First-principles data

Compound & Symmetry & System & Functional & Result \\
\hline
Zr2TiZn3 & P4/mmm & (101) surface, 6.1 Å film & r²SCAN & density of states within about 0.2 eV of the Fermi level 1.245 states/eV per atom \\
magnesium palladium arsenide (MgPd$_{2}$As) & - & (001)-oriented film, about 8 Å thick, orientation given in the ordered crystal's axes, with indium in place of the outermost magnesium & HSE12s & density of states within about 0.2 eV of the Fermi level 0.359 states/eV per atom \\
monoclinic Fe-Pt-Pd compound Fe$_{5}$Pt$_{5}$Pd$_{2}$(100) & C2/m & film thickness 6.0 Å & GGA-PBEsol & density of states within about 0.2 eV of the Fermi level 1.021 states/eV per atom; spin polarisation near the Fermi level -50.42 %; largest spin moment on one atom 3.223 μB \\
Sc4RhPd2Ag & R-3m & (10-10) surface, 5.3 Å film & GGA-PBEsol & density of states within about 0.2 eV of the Fermi level 0.773 states/eV per atom \\